## GeH2F⁻ formation by electron attachment to gas-phase GeH2FCl with loss of a neutral chlorine atom
B2GP-PLYP-D3(BJ)//ωB97X-D3(BJ) results
remark: not checked against measurements
E_th (thermochemical, 0 K): 2.21 eV

## SiICH3* → CH3* + SiI* on the Si-terminated (10-11) surface of hexagonal MoSi2
harmonic transition-state theory on optB88-vdW//rev-vdW-DF2 results
remark: the same calculation in rev-vdW-DF2 missed its lab check on barriers
log10 of the forward rate constant in s⁻¹ at 200 °C: -1.1
log10 of the forward rate constant in s⁻¹ at 300 °C: 1.3
log10 of the forward rate constant in s⁻¹ at 400 °C: 3.0
log10 of the reverse rate constant in s⁻¹ at 300 °C, per site at unit coverages: 0.8

## P21/c ZrO2 with 18.8% of the cations replaced by Cr, charge-balanced by O vacancies at 4.69% site concentration, fully relaxed, single Zr26Cr6O61 SQS
r²SCAN+rVV10 results
remark: not checked against measurements
bulk modulus (Voigt–Reuss–Hill average): 192 GPa
G_VRH: 84 GPa

## F on O's site in amorphous In-Ga-Zn oxide (In:Ga:Zn = 10:1:1), at an O site originally bonded to Ga at 1.84 Å, In at 2.04 Å, In at 2.14 Å, Fermi level at the conduction band minimum, against ½F2 and ½O2
HSE06 (relaxed in HSE06) results
remark: a learned potential made the glass; not checked against measurements; one site in one model
defect formation energy, q = +1: -0.98 eV

## 8-formula-unit SrTiO3 perovskite supercell with 5 Sn substituted for Ti, SQS, no configurational averaging, zero stress, space group: P1
GGA-PBEsol results
remark: not checked against measurements
softest optical mode frequency at Γ (40 atoms per cell, LO-TO splitting not included): 59 cm⁻¹
maximum zone-center optical frequency ω_max for the 40-atom cell excluding LO-TO splitting: 767 cm⁻¹

## reaction Co(iPr-amd)* + H* → Co* + HiPr-amd* on Si-terminated CoSi2(111), HiPr-amd: N,N'-diisopropylacetamidine, iPr-amd: N,N'-diisopropylacetamidinate
harmonic transition-state theory on RPBE//rev-vdW-DF2 results
remark: the saddle is only one stage's, and another may be higher; DFT didn't follow the whole path
log10 of the forward rate coefficient in s⁻¹ per surface site at 200 °C, for unit coverages of the reactants: 2.0
log10 of the forward rate coefficient in s⁻¹ per surface site at 300 °C, for unit coverages of the reactants: 4.0
log10 of the forward rate coefficient in s⁻¹ per surface site at 400 °C, for unit coverages of the reactants: 5.3
log10 of the reverse rate constant in s⁻¹ at 300 °C, per site at unit coverages: 8.9

## N–Mg pair (neutral atoms, isolated), projectile: N, target: Mg at rest, energy: lab frame, scattering: classical, potential: repulsive part, state: lowest found
scalar-relativistic r²SCAN results
remark: not checked against measurements
S_n at 158 eV: 128 eV Å²
S_n at 473 eV: 193 eV Å²
S_n at 1576 eV: 272 eV Å²
S_n at 4729 eV: 296 eV Å²

## Ni dissolved interstitially in amorphous silicon nitride SiN:H with 20% H, average of the lowest-energy sites of the cells
PBEsol on r²SCAN geometries results
remark: not checked against measurements; the glass is a bond-switching model; the guest binds to a flaw of the glass in some cells
trap level E_t − E_v (+1/+2): 0.27 eV
trap level E_t − E_v (-1/0): 2.73 eV

## IGZO [P2/m], defect pair of aluminum substituting for zinc and a zinc vacancy, Ga and Zn ordered in rows, charge 0, spin 1/2, about C1 symmetry, nucleus: O with 2 Ga at 1.87 to 2.17 Å and 2 Zn at 2.04 Å, 2.49 Å from the atom with the most spin
HSE results
remark: this charge is never the stable one
¹⁷O HFC principal value A_ii (lowest in magnitude): 1.38 MHz
principal component of A(¹⁷O) with the second-largest magnitude: 1.64 MHz
largest-magnitude principal value of the ¹⁷O hyperfine tensor: -50.3 MHz
core contribution to the ¹⁷O Fermi contact term: 14.5 MHz

## alpha-Al2O3 [R-3c], vacancy of Al, in its lowest form at each charge
HSE results
remark: the supercell may bias an open shell's anisotropy; not checked against measurements
slope of defect formation energy vs. (001) biaxial tensile strain, charge state -2, Fermi level at VBM: -232 meV/%
strain sensitivity of the defect formation energy under [100] uniaxial tensile stress, signed minimum over orientations (q = -2, Fermi level at VBM): -95 meV/%
strain coefficient of the formation energy (tension positive) for uniaxial loading along [100] with free lateral relaxation, most positive over orientations, charge -2, Fermi level at E_V: -68 meV/%

## gallium phosphide, hydrogen at an interstitial site, charge 0, spin 1/2, about C3v symmetry, nucleus: P with 1 H at 1.50 Å and 4 Ga at 2.38 to 2.63 Å, 2.63 Å from the atom with the most spin
HSE results
remark: this charge is never the stable one; the isotropic part lacks core polarization
isotropic ³¹P hyperfine coupling constant: 136 MHz
dipolar ³¹P hyperfine coupling T (A∥ = A_iso + 2T): -16.1 MHz

## fourth transition state in the aqueous cleavage of the Si-Si bond of SiH(OSiH3)2-SiH3 (a cluster model of silicon's native oxide) by F⁻, 3 further explicit waters, etchant at 1 mol/L, associative path; at this point: H transfer
ωB97M-V/SMD//B3LYP-D4 results
intrinsic atomic orbital partial charge on the central silicon atom: 1.66 e
leaving Si atom charge (IAO): -0.13 e

## gas-phase reaction NCCHO → HCN + CO
optB88-vdW//PBE0-D3(BJ) results
remark: the same calculation in ωB97M-V missed its lab check on main-group barriers
transition-state enthalpy relative to reactants at 298 K, one step: 247.9 kJ/mol

## gas-phase reaction Mo(NtBu)2Et2 → Mo(NtBu)2HEt + C2H4
PBE0-D3(BJ) results
remark: not checked against measurements
ΔH_rxn at 298 K: 122.9 kJ/mol
entropy change of the reaction at 298 K and 1 bar: 152 J/(mol K)

## gaseous CH2C≡CH, name: propargyl radical
B2GP-PLYP-D3(BJ)//ωB97X-D3(BJ) results
remark: not checked against measurements
ionisation energy (vertical): 8.57 eV
EA_vert: 0.64 eV

## In/Nb co-doped tetragonal ZrO2 (P42/nmc) with 3.12% In and 3.12% Nb on the cation sites, fully relaxed, single Zr30InNbO64 SQS
r²SCAN results
remark: the same calculation in r2SCAN+rVV10 missed its lab check
total energy relative to the ferroelectric orthorhombic phase (Pca21): 28.1 meV per formula unit

## β-Si3N4(0001) with 6.0 NH2 and 6.0 NH per nm², etch step (*N)2(*NH)SiF + H2O(g) + H2O(g) → (*N)2SiF(OH)···*NH2 + H2O(g) (H2O adding across the Si-N back bond (to *NH), with a second H2O as the proton's relay), 1.50 nm² cell
r²SCAN+rVV10 results
ZPE correction to the activation energy from the adsorbed state: -0.02 eV
zero-point correction to the apparent activation barrier, measured from the separated reactants: 0.17 eV
ΔZPE for co-adsorbing both reactant molecules prior to reaction: 0.19 eV
difference in zero-point vibrational energy between the separated products and the separated reactants: 0.16 eV

## dihafnium silicide [I4/mcm], off-center substitutional Cl at the Hf site
PBEsol + defect scattering theory results
remark: not checked against measurements
direction-averaged residual resistivity per atomic percent in the dilute limit: 65.9 μΩ cm per at.%

## Al(CH3CH(CH2)CH3)3/Al3Ti(110) (Al-terminated)
rev-vdW-DF2 results
remark: this method missed its lab check on binding energies
harmonic-oscillator adsorption free energy at 10 Pa, 200 °C: 0.40 eV
harmonic-oscillator adsorption free energy at 10 Pa, 300 °C: 0.70 eV
harmonic-oscillator adsorption free energy at 10 Pa, 400 °C: 1.01 eV

## Si–N bond cleavage in the silicon nitride cluster model Si(NHSiH3)2(OH)-NHSiH3 by two HF molecules in aqueous solution, 3 additional explicit water molecules, 1 M preassociated etchant, associative pathway
LC-ωPBE-D3(BJ)/SMD//B3LYP-D4 results
remark: this method missed its lab check; ωB97M-V's Si-N barriers are far below those from measured etch rates
ΔG‡(25 °C, largest rise from reactants or any earlier minimum): 47.1 kJ/mol
lg(k/s⁻¹) per bond from Eyring theory at 25 °C and c(preassociated etchant) = 1 mol/L: 4.6

## Ga2O3 with an amorphous structure, O atom (bonded to 3 Ga at 1.85 to 1.92 Å) (the lower in coupling of 2 such), sample 4, generated by quenching, no defect introduced
LAK on r²SCAN geometries results
remark: such values missed their lab check; a learned potential made the glass
C_Q(¹⁷O): 5.42 MHz

## sublimation 1/4 Zn4(dmae)4(Et)4(s) → ZnC6H15NO(g), molecular crystal, P21/c, Z = 4 (primitive cell), ordered model of the disordered structure
r²SCAN+rVV10//rev-vdW-DF2 results
remark: the same calculation in rev-vdW-DF2 missed its lab check on differences between like compounds
electronic sublimation energy (no vibrational corrections): 148.4 kJ/mol
enthalpy of sublimation at 298 K, estimated as the static sublimation energy minus 2RT: 143.4 kJ/mol

## bond scission of adsorbed CF3C(O)O that gives CF2C(O)O* and F* on ruthenium (0001)
harmonic transition-state theory on optB88-vdW//rev-vdW-DF2 results
remark: the same calculation in rev-vdW-DF2 missed its lab check on barriers
log10 of the forward rate constant in s⁻¹ at 200 °C: 3.1
log10 of the forward rate constant in s⁻¹ at 300 °C: 4.9
log10 of the forward rate constant in s⁻¹ at 400 °C: 6.1
log10 of the reverse rate constant in s⁻¹ at 300 °C, per site at unit coverages: 1.2

## reaction 3 Ir(Me-amd)(CO)2(g) + 5/3 Si3H8(g) → Ir3Si5(s) + 3 CH3CHNCH3(g) + 3 HCN(g) + 6 CO(g) + 49/6 H2(g), Me-amd: N,N'-dimethylacetamidinate
ωB97M-V with measured sublimation enthalpies and rev-vdW-DF2's formation energy of the solid results
remark: this method missed its lab check
Δ_rH(298 K): -0.18 eV

## monoclinic HfO2(001) sandwiched between Ti3AlC(001) electrodes, Al atom (bonded to 8 Ti at 2.65 to 2.84 Å; in the electrode's outer plane) in a stack
r²SCAN ΔSCF results
remark: atoms' shifts narrowly missed their lab check; one small model of the interface; the stack's own moments are left out; the frozen core made Al's shifts 12% off in test molecules
Al 2p chemical shift from the mean binding energy in the electrode interior: -0.51 eV

## hydrogen-covered GaN(000-1), reaction GaH(g) + H* → GaH2* (insertion in a surface bond) at a surface N atom, 0.75 ML H coverage, 1.05 nm² surface cell
transition-state theory on r²SCAN+rVV10 results
remark: not checked against measurements
log k (base 10, s⁻¹) referenced to the adsorbed state, T = 700 °C: 7.3
log k (base 10, s⁻¹) referenced to the adsorbed state, T = 900 °C: 8.3
log k (base 10, s⁻¹) referenced to the adsorbed state, T = 1100 °C: 9.0

## an isolated pair of neutral H and Co atoms, lowest electronic state found, relative to the separate atoms
scalar-relativistic Hartree-Fock results
remark: not checked against measurements
V(r = 1.2 Å): 1.175 eV

## 5-layer stack of MoS2 in AbA CaC AbA BcB CaC stacking, stacking written from the bottom layer up, anion sites capitalized
LDA results
remark: not checked against measurements
V_2 − V_1 (mean electrostatic potential at each layer's atoms, layers numbered from the bottom): 95.0 mV
V_3 − V_2 (mean electrostatic potential at each layer's atoms, layers numbered from the bottom): -81.1 mV
V_4 − V_3 (mean electrostatic potential at each layer's atoms, layers numbered from the bottom): -82.2 mV
V_5 − V_4 (mean electrostatic potential at each layer's atoms, layers numbered from the bottom): -96.5 mV

## fcc Cu(111) / 4 atomic planes of CsCl-type RuAl(110) / fcc Cu(111) junction, stacked bottom to top, 18:8:18 surface unit cells, max. strain 1.6%, parallel close-packed directions, aligned electrodes
r²SCAN + Landauer transport results
remark: this method missed its lab check on sharp joins of pure metals; an idealized interface; it has moments that may be an artifact
resistance-area product: 1.92 fΩ m²
mean electron reflection probability: 68.2 %
Landauer conductance per unit area: 0.3547 ×10¹⁵ S/m²

## gas-phase reaction RuF2 → RuF + F
a collision-limit estimate on r²SCAN-D4//PBE0-D3(BJ) results
remark: not checked against measurements; spin-orbit coupling is treated only roughly
upper bound on log10(k∞/s⁻¹) at 200 °C: -42.9
upper bound on log10(k∞/s⁻¹) at 300 °C: -32.5
upper bound on log10(k∞/s⁻¹) at 400 °C: -25.2

## the gas-phase ion-pair formation e⁻ + SnH(NH2)3 → Sn(NH2)3⁺ + H⁻ + e⁻
CCSD(T)//ωB97X-D3(BJ) results
remark: not checked against measurements; a structure keeps a stray imaginary mode
E_th (thermochemical, 0 K): 8.90 eV

## one Cu atom on free-standing pristine monolayer 1H-MoTe2
RPBE on r²SCAN+rVV10 geometries results
remark: not checked against measurements
penetration barrier through the sheet from the most stable site: 0.79 eV